First-principles data

At the r2SCAN meta-GGA level, SrMg2Se3 (Cmc21) shows a largest longitudinal piezoelectric stress constant of 0.94 C/m², a highest longitudinal piezoelectric charge constant of 45.1 pC/N, a peak longitudinal piezo voltage constant g of 319.7 mV m/N, a highest shear piezoelectric constant d of any crystal cut of 50.8 pC/N, a hydrostatic piezoelectric coefficient d_h of 13.1 pC/N and a max. k_t² of 18.6 %.